An In atom (bonded to 5 O; 3.20 Å from the defect) at an O vacancy with one H 2.2 Å away (charge -1; as H on metal; the missing O was bonded to 2 In and 1 Zn; the metals nearest to the vacant site are In at 1.6 Å, In at 1.8 Å, Zn at 2.3 Å, In at 3.2 Å and In at 3.3 Å) in amorphous indium zinc oxide with an atomic In:Zn ratio of 1:1 was studied in LAK on r2SCAN geometries (remark: such values missed their lab check, which had only other elements; a learned potential made the glass; the structure isn't a minimum in HSE06; it may ionize in a larger cell; metals trap two of the electrons, and in HSE06 such forms are almost never as stable as charge +1), where its quadrupole coupling C_Q of ¹¹⁵In equals 293 MHz.
An In atom (bonded to 5 O; 2.72 Å from the defect) at an O vacancy holding two H (charge +2; as one H on metal and a hydroxyl; the missing O was bonded to 1 Ga and 3 Zn; nearest metals Zn at 1.9 Å, Zn at 2.0 Å, Zn at 2.3 Å, Ga at 3.1 Å and Zn at 3.4 Å) in amorphous multicomponent oxide with In, Ga and Zn cations in a mole ratio of 2:1:3 was studied in HSE06 on r2SCAN geometries (remark: such values missed their lab check, which had only other elements; a learned potential made the glass), where its quadrupole coupling C_Q of ¹¹⁵In equals 250 MHz.
An In atom (neighbours O at 2.10, 2.16, 2.17 and 2.36 Å; H at 1.85 Å; nearest metal Zn at 2.96 Å; 1.85 Å from the defect) at an O vacancy with one H 3.6 Å away (charge -1; as H on metal; the missing O was bonded to 3 In and 1 Zn; the metals nearest to the vacant site are In at 1.7 Å, In at 2.0 Å, In at 2.3 Å, In at 3.5 Å and In at 3.9 Å) in amorphous multicomponent oxide with In, Ga and Zn cations in a mole ratio of 10:1:1 was studied in r2SCAN (remark: such values missed their lab check, which had only other elements; a learned potential made the glass; it may ionize in a larger cell; metals trap two of the electrons, and in HSE06 such forms are almost never as stable as charge +1), where its quadrupole coupling C_Q of ¹¹⁵In equals -133 MHz and its field-gradient asymmetry η equals 0.67.
Within LAK on r2SCAN geometries, an In atom (bonded to 5 O at 2.06 to 2.18 Å) in amorphous multicomponent oxide with In, Ga and Zn cations in a mole ratio of 2:3:1 (defect-free, quenched sample 7) (remark: such values missed their lab check, which had only other elements; a learned potential made the glass) is found to have a quadrupole coupling C_Q of ¹¹⁵In of 108 MHz.
Within r2SCAN, an In atom (bonded to 4 O; to 5 O without the defect; 3.52 Å from the defect) at two interstitial H from a split H2 (charge 0; as one H on metal and a hydroxyl; the metals nearest to either H are Zn at 1.7 Å, Zn at 1.8 Å, In at 2.7 Å, Zn at 2.7 Å and Zn at 2.7 Å) in amorphous multicomponent oxide with In, Ga and Zn cations in a mole ratio of 5:1:6 (remark: such values missed their lab check, which had only other elements; a learned potential made the glass) is found to have a quadrupole coupling C_Q of ¹¹⁵In of -102 MHz and a field-gradient asymmetry η of 0.60.
Within HSE06 on r2SCAN geometries, an In atom (bonded to 6 O; 3.45 Å from the defect) at interstitial H (charge -1; as H on metal; nearest metals Ga at 1.6 Å, In at 2.1 Å, In at 2.6 Å, In at 3.2 Å and In at 3.5 Å) in amorphous indium gallium oxide with an atomic In:Ga ratio of 2:1 (remark: such values missed their lab check, which had only other elements; a learned potential made the glass; usually not the lowest form at this charge) is found to have a quadrupole coupling C_Q of ¹¹⁵In of 207 MHz.
An In atom (with a share of the trapped electrons; neighbours O at 2.07, 2.20, 2.23, 2.35 and 2.40 Å; nearest metal Zn at 3.02 Å; 1.93 Å from the defect) at an O vacancy (charge 0; the missing O was bonded to 2 In, 1 Ga and 1 Zn; nearest metals Ga at 1.6 Å, In at 1.9 Å, Zn at 2.3 Å, In at 2.7 Å and Ga at 3.0 Å) in amorphous multicomponent oxide with In, Ga and Zn cations in a mole ratio of 1:1:2 was studied in HSE06 on r2SCAN geometries (remark: such values missed their lab check, which had only other elements; a learned potential made the glass; includes a lasting rearrangement of the glass), where its quadrupole coupling C_Q of ¹¹⁵In equals 100 MHz and its field-gradient asymmetry η equals 0.55.
An In atom (with a share of the trapped electrons; neighbours O at 2.06, 2.22, 2.23 and 2.37 Å; nearest metal In at 2.93 Å; 1.95 Å from the defect) at an O vacancy holding one H (charge -1; as H on metal; the missing O was bonded to 3 In; nearest metals In at 1.7 Å, In at 1.9 Å, In at 2.3 Å, Zn at 3.0 Å and In at 3.8 Å) in amorphous indium zinc oxide with an atomic In:Zn ratio of 5:1 was studied in r2SCAN (remark: such values missed their lab check, which had only other elements; a learned potential made the glass; it may ionize in a larger cell; metals trap two of the electrons, and in HSE06 such forms are almost never as stable as charge +1), where its quadrupole coupling C_Q of ¹¹⁵In equals -183 MHz and its field-gradient asymmetry η equals 0.89.
Within HSE06 on r2SCAN geometries, an In atom (bonded to 5 O; 2.77 Å from the defect) at an O vacancy (charge +2; the missing O was bonded to 2 In and 1 Ga; nearest metals In at 2.3 Å, Ga at 2.6 Å, In at 2.8 Å, Zn at 3.0 Å and In at 3.8 Å) in amorphous multicomponent oxide with In, Ga and Zn cations in a mole ratio of 4:1:1 (remark: such values missed their lab check, which had only other elements; a learned potential made the glass) is found to have a quadrupole coupling C_Q of ¹¹⁵In of 479 MHz.
Within r2SCAN, an In atom (bonded to 5 O; 3.94 Å from the defect) at an O vacancy (charge +2; the missing O was bonded to 1 In, 1 Ga and 2 Zn; nearest metals Ga at 2.0 Å, Zn at 2.1 Å, Zn at 2.5 Å, In at 2.7 Å and Ga at 3.5 Å) in amorphous multicomponent oxide with In, Ga and Zn cations in a mole ratio of 1:3:2 (remark: such values missed their lab check, which had only other elements; a learned potential made the glass; includes a lasting rearrangement of the glass) is found to have a quadrupole coupling C_Q of ¹¹⁵In of 201 MHz and a field-gradient asymmetry η of 0.39.
An In atom (with a share of the trapped electrons; neighbours O at 2.14, 2.19 and 2.22 Å; nearest metal In at 2.86 Å; 1.79 Å from the defect) at an O vacancy (charge 0; the missing O was bonded to 3 In and 1 Zn; nearest metals In at 1.8 Å, In at 2.0 Å, Zn at 2.5 Å, In at 2.7 Å and In at 3.5 Å) in amorphous indium zinc oxide with an atomic In:Zn ratio of 1:3 was studied in HSE06 on r2SCAN geometries (remark: such values missed their lab check, which had only other elements; a learned potential made the glass; it may ionize in a larger cell), where its quadrupole coupling C_Q of ¹¹⁵In equals -309 MHz and its field-gradient asymmetry η equals 0.62.
An In atom (bonded to 5 O at 2.09 to 2.16 Å) in amorphous multicomponent oxide with In, Ga and Zn cations in a mole ratio of 1:4:1 (defect-free, quenched sample 8) was studied in r2SCAN with semicore states (remark: such values missed their lab check, which had only other elements; a learned potential made the glass), where its quadrupole coupling C_Q of ¹¹⁵In equals 135 MHz.
An In atom (bonded to 6 O; 2.79 Å from the defect) at interstitial H (charge +1; as a hydroxyl; nearest metals In at 2.6 Å, In at 2.7 Å, Ga at 2.7 Å, In at 2.8 Å and In at 3.0 Å) in amorphous In-Ga-Zn oxide (In:Ga:Zn = 2:1:2) was studied in LAK on r2SCAN geometries (remark: such values missed their lab check, which had only other elements; a learned potential made the glass), where its quadrupole coupling C_Q of ¹¹⁵In equals -286 MHz.
Within r2SCAN with semicore states, an In atom (bonded to 6 O at 2.13 to 2.27 Å) in amorphous indium zinc oxide with an atomic In:Zn ratio of 2:1 (defect-free, quenched sample 7) (remark: such values missed their lab check, which had only other elements; a learned potential made the glass) is found to have a quadrupole coupling C_Q of ¹¹⁵In of 166 MHz.
An In atom (bonded to 5 O at 2.05 to 2.26 Å) in amorphous indium gallium oxide with an atomic In:Ga ratio of 3:1 (defect-free, quenched sample 8) was studied in LAK on r2SCAN geometries (remark: such values missed their lab check, which had only other elements; a learned potential made the glass), where its quadrupole coupling C_Q of ¹¹⁵In equals -115 MHz.
Within HSE06 on r2SCAN geometries, an In atom (bonded to 5 O; 3.81 Å from the defect) at interstitial H (charge -1; as H on metal; nearest metals Zn at 1.7 Å, In at 1.8 Å, In at 2.6 Å, In at 3.3 Å and Ga at 3.7 Å) in amorphous In-Ga-Zn oxide (In:Ga:Zn = 3:2:1) (remark: such values missed their lab check, which had only other elements; a learned potential made the glass; usually not the lowest form at this charge) is found to have a quadrupole coupling C_Q of ¹¹⁵In of 210 MHz.
An In atom (bonded to 6 O; 3.55 Å from the defect) at an O vacancy (charge +2; the missing O was bonded to 2 In and 1 Ga; nearest metals Ga at 1.8 Å, In at 2.0 Å, In at 2.5 Å, In at 3.4 Å and Zn at 3.5 Å) in amorphous multicomponent oxide with In, Ga and Zn cations in a mole ratio of 3:1:1 was studied in LAK on r2SCAN geometries (remark: such values missed their lab check, which had only other elements; a learned potential made the glass; includes a lasting rearrangement of the glass), where its quadrupole coupling C_Q of ¹¹⁵In equals 73 MHz.
Within LAK on r2SCAN geometries, an In atom (bonded to 6 O; 3.69 Å from the defect) at an O vacancy (charge +2; the missing O was bonded to 3 In and 1 Ga; nearest metals In at 2.0 Å, In at 2.2 Å, Ga at 2.4 Å, In at 2.8 Å and Zn at 3.6 Å) in InGaZnO4 (amorphous, low density, 4.75 g/cm³) (remark: such values missed their lab check, which had only other elements; a learned potential made the glass; includes a lasting rearrangement of the glass) is found to have a quadrupole coupling C_Q of ¹¹⁵In of -241 MHz.
Within HSE06 on r2SCAN geometries, an In atom (bonded to 6 O; 3.74 Å from the defect) at an O vacancy (charge +2; the missing O was bonded to 3 In; nearest metals In at 2.1 Å, In at 2.2 Å, In at 2.4 Å, In at 2.8 Å and In at 3.3 Å) in amorphous In2O3 (a-In2O3) (remark: such values missed their lab check, which had only other elements; a learned potential made the glass; the sign means little, as η is near 1) is found to have a quadrupole coupling C_Q of ¹¹⁵In of 144 MHz.
An In atom (bonded to 6 O; 3.66 Å from the defect) at interstitial H (charge -1; as a hydroxyl; nearest metals Zn at 2.3 Å, Zn at 2.3 Å, Zn at 2.6 Å, In at 2.6 Å and In at 2.6 Å) in amorphous indium zinc oxide with an atomic In:Zn ratio of 1:5 was studied in r2SCAN (remark: such values missed their lab check, which had only other elements; a learned potential made the glass; metals trap two of the electrons, and in HSE06 such forms are almost never as stable as charge +1), where its quadrupole coupling C_Q of ¹¹⁵In equals -297 MHz and its field-gradient asymmetry η equals 0.23.
An In atom (bonded to 6 O; 3.86 Å from the defect) at an O vacancy with one H 2.5 Å away (charge -1; as H on metal; the missing O was bonded to 2 In, 1 Ga and 1 Zn; the metals nearest to the vacant site are In at 1.8 Å, In at 1.9 Å, In at 2.7 Å, In at 3.3 Å and Ga at 3.6 Å) in amorphous multicomponent oxide with In, Ga and Zn cations in a mole ratio of 5:1:3 was studied in LAK on r2SCAN geometries (remark: such values missed their lab check, which had only other elements; a learned potential made the glass; it may ionize in a larger cell; metals trap two of the electrons, and in HSE06 such forms are almost never as stable as charge +1), where its quadrupole coupling C_Q of ¹¹⁵In equals 219 MHz.
An In atom (bonded to 5 O; to 6 O without the defect; 3.95 Å from the defect) at interstitial H (charge -1; as H on metal; nearest metals Zn at 1.9 Å, In at 1.9 Å, Zn at 2.2 Å, Zn at 2.5 Å and Zn at 3.2 Å) in amorphous multicomponent oxide with In, Ga and Zn cations in a mole ratio of 1:1:4 was studied in r2SCAN (remark: such values missed their lab check, which had only other elements; a learned potential made the glass; usually not the lowest form at this charge; includes a lasting rearrangement of the glass), where its quadrupole coupling C_Q of ¹¹⁵In equals 174 MHz and its field-gradient asymmetry η equals 0.55.
An In atom (bonded to 5 O; 3.58 Å from the defect) at an O vacancy holding one H (charge +1; as H on metal; the missing O was bonded to 2 In and 2 Ga; nearest metals Ga at 1.9 Å, In at 2.1 Å, In at 2.3 Å, Ga at 2.5 Å and Ga at 3.7 Å) in amorphous indium gallium oxide with an atomic In:Ga ratio of 1:2 was studied in r2SCAN (remark: such values missed their lab check, which had only other elements; a learned potential made the glass; the structure isn't a minimum in HSE06), where its quadrupole coupling C_Q of ¹¹⁵In equals 201 MHz and its field-gradient asymmetry η equals 0.78.
An In atom (bonded to 5 O at 1.99 to 2.30 Å) in amorphous multicomponent oxide with In, Ga and Zn cations in a mole ratio of 1:2:1 (defect-free, quenched sample 8) was studied in r2SCAN with semicore states (remark: such values missed their lab check, which had only other elements; a learned potential made the glass; the sign means little, as η is near 1), where its quadrupole coupling C_Q of ¹¹⁵In equals -332 MHz.